Simulation summary

Q: What does r2SCAN+rVV10 give for hexafluoroacetylacetone (enol) adsorbed on bare amorphous InGaZnO4 (non-dissociative adsorption, θ = 0.86 nm⁻²) (remark: one small patch, and a learned potential made the glass; at best metastable, as a reacted form is lower in r2SCAN+rVV10; a bond of the surface opens)?
A: The shortest O_ads–Zn_surf bond distance is 1.99 Å, the shortest O_ads–Ga_surf bond distance is 1.91 Å, the shortest C_ads–O_surf bond distance is 1.35 Å, the maximum change in C–O bond length upon adsorption is 0.188 Å, the largest adsorption-induced change in C-C bond length is 0.139 Å and the maximum change in C–F bond length upon adsorption is 0.067 Å.

Q: What does r2SCAN+rVV10 give for atomic O adsorbed on hydroxylated wurtzite ZnO(10-10), with 3.0 terminal OH, 3.0 bridging OH and 3.0 H2O per nm² (surface coverage 0.75 /nm²) (remark: at best metastable, as a reacted form is lower in r2SCAN+rVV10; a bond of the surface opens)?
A: The shortest O_ads–Zn_surf bond distance is 2.03 Å and the minimum O–O bond length, adsorbate to surface is 1.48 Å.